TaCoCu$_{4}$ in #216, fixed TaIrCu$_{4}$ cell; DFT-r2SCAN (remark: doubtful: the cells may be in different spin or electronic states, so their differences needn't come from the stated change); mean density of states in a window of roughly ±0.2 eV centred on E$_{F}$ 0.593 states/eV per atom
LiYS$_{2}$ in #141; OFR2; calculated bandgap energy 2.07 eV
Sn2CrMoS8 in P3m1; LDA+SOC (remark: not the ground state); total magnetic moment per atom 0.01 Bohr magnetons per atom
cubic rhenium trioxide, under uniaxial strain of +1.5% in the [111] direction; PBEsol+SOC; mean density of states in a window of roughly ±0.2 eV centred on E$_{F}$ 0.220 states/eV per atom; average band velocity magnitude at E$_{F}$ 8.387 10⁵ m/s
TiNbIn in #107; DFT-PBEsol (remark: doubtful: the cell is unstable against strain in DFT); elastic stiffness c11 139.4 GPa; elastic stiffness c12 165.9 GPa; elastic stiffness c13 101.7 GPa; elastic stiffness c33 181.5 GPa; elastic stiffness c44 95.22 GPa
In$_{2}$Ga$_{4}$PSb$_{5}$ in #156, fixed In$_{2}$Ga$_{4}$PAs$_{5}$ cell; DFT-r2SCAN (remark: without LO-TO splitting); highest phonon wavenumber at q = 0 (without LO–TO splitting) 416 cm^-1
CrB-type YGe, -1.6% (001) biaxial strain; HSEsol; mean density of states in a window of roughly ±0.2 eV centred on E$_{F}$ 0.403 states/eV per atom; average band velocity magnitude at E$_{F}$ 5.660 10⁵ m/s; strain energy per atom 7.377 meV/atom; direction-averaged in-plane stress σ$_{ip}$ (positive for tension) -3.496 GPa
TiAg$_{2}$Sb in #123, fixed TiCu$_{2}$Sb cell; DFT (LDA); mean density of states in a window of roughly ±0.2 eV centred on E$_{F}$ 0.458 states/eV per atom; average band velocity magnitude at E$_{F}$ 4.445 10⁵ m/s
Mo5Ru3 in Cmmm; DFT-r2SCAN; ρ 10.85 g/cm3; mean nearest-neighbor separation 2.623 Å; lattice constant a 6.490 Å; cell parameter along the b axis 8.665 Å; c 4.263 Å; average distance from the Mo site to its 8 nearest neighbors 2.691 Å
SiGe in #95, under uniaxial strain of -1.2% in the [001] direction; GFN1-xTB (tight binding); strain energy per atom 0.844 meV/atom; uniaxial tensile stress (negative in compression) -0.954 GPa
La$_{2}$CdCuSi$_{2}$ in #187; DFT-HSE06; mean density of states in a window of roughly ±0.2 eV centred on E$_{F}$ 0.596 states/eV per atom
PtAg$_{5}$ in #123; TM; atomic volume 16.4 Å^3/atom
KGdTe$_{2}$ in #166, under uniaxial strain of +1.6% in the [0001] direction; PET-OMat-S (machine-learned potential); strain energy per atom 0.855 meV/atom; uniaxial tensile stress (negative in compression) 0.457 GPa
Cs$_{3}$AgBr$_{2}$ in #139; DFT-PBEsol; calculated bandgap energy 1.55 eV
WCrSi$_{2}$C$_{4}$ in #156; SevenNet-0 (machine-learned potential); Hill shear modulus 29.20 GPa; Young's modulus E in the Hill approximation 83.74 GPa; elastic stiffness c11 274.3 GPa; elastic stiffness c12 136.5 GPa; elastic stiffness c13 194.9 GPa; elastic stiffness c33 351.7 GPa
InGaV$_{2}$O$_{8}$ in #12; DFT-r2SCAN (remark: doubtful); electron effective mass m* 3.17 mₑ